At the PBEsol level, InGaAlP3 (indium gallium aluminum phosphide) (space group P3m1) shows a bulk modulus of 78 GPa.

At the MEAM (force field) level, L12 CoNi3 (space group Pm-3m) shows a bulk modulus of 196 GPa.

At the MACE-MPA-0+D3(BJ) (machine-learned potential) level, B6Sb5N (space group P31m) shows a bulk modulus of 115 GPa.

According to PBE, HfNiGe (hafnium nickel germanide) (space group F-43m) has a bulk modulus of 143 GPa.

According to PET-OMat-S (machine-learned potential), NbCoAl2 intermetallic (space group I-4m2) has a bulk modulus of 144 GPa.

According to LDA, HfTa2C3 (hafnium tantalum carbide) (space group Immm) has a bulk modulus of 328 GPa.

At the PBE level, half-Heusler HfPtGe shows a bulk modulus of 150 GPa.

At the PBE level, LaRh3B (space group Pm-3m) (at 4 GPa) shows a bulk modulus of 182 GPa.

According to MACE-MPA-0 (machine-learned potential), RuCoVSi6 (space group I4mm) has a bulk modulus of 149 GPa.

At the PET-OMat-S (machine-learned potential) level, Co2NiAl6 intermetallic (space group P-3m1) shows a bulk modulus of 112 GPa.

At the PBE level, PdMg3 intermetallic (space group Pm-3m) shows a bulk modulus of 62 GPa.

At the PET-OMat-S (machine-learned potential) level, SnGe7Si4 (space group Cm) shows a bulk modulus of 62 GPa.